Calculated properties

Compound, Space group, Case, Method, Result
GeSi8C3, Pmm2, "neutral point defect V(Si) (site 1 of 5), cell size N_atoms = 24", r²SCAN, N(E) within ~0.4 eV of E_F 0.181 states/eV per atom
Ba3SbO6, R-3, "neutral point defect V(O), cell size N_atoms = 30", HSE06, N(E) within ~0.4 eV of E_F 0.463 states/eV per atom
dicalcium cuprate (Ca2CuO3), Immm, -, vdW-DF3-opt1, N(E) within ~0.4 eV of E_F 0.130 states/eV per atom
Ir3Si (iridium silicide), I4/mcm, -, rev-vdW-DF2, N(E) within ~0.4 eV of E_F 0.601 states/eV per atom
NiTeO, P4/nmm, -, r2SCAN+SOC, N(E) within ~0.4 eV of E_F 0.732 states/eV per atom
LaGa2SiGe, P3m1, -, HSE06, N(E) within ~0.4 eV of E_F 0.275 states/eV per atom; formation energy referenced to the P-3m1 phases of LaGa2Ge2 and LaGa2Si2 -0.338 meV atom⁻¹
Ir-Rh-Zn compound IrRh6Zn, P4/mmm, "point defect Ag(Rh) (next to 4 Ir and 8 Rh), 1 out of 24", HSE06, N(E) within ~0.4 eV of E_F 0.615 states/eV per atom
IrRh, Pmmn, "neutral Ir-on-Rh antisite, 32-atom cell", HSE06, N(E) within ~0.4 eV of E_F 0.815 states/eV per atom
Ca-Mg-La-Ag compound CaMg2LaAg4, R-3m, "neutral point defect V(Ag) (14-fold site), cell size N_atoms = 32", r²SCAN, N(E) within ~0.4 eV of E_F 0.557 states/eV per atom
Ta2W3S5Se5, Cm, "point defect P(Se) (site 1 of 5), 1 out of 15", r2SCAN+SOC, N(E) within ~0.4 eV of E_F 0.285 states/eV per atom
Sc-Pt-Pd compound Sc5PtPd2, Fmmm, "neutral point defect V(Pd), cell size N_atoms = 32", r2SCAN+D3(BJ), N(E) within ~0.4 eV of E_F 1.056 states/eV per atom
PbGe3 (lead germanide), P-4m2, -, vdW-DF3-opt1, N(E) within ~0.4 eV of E_F 0.142 states/eV per atom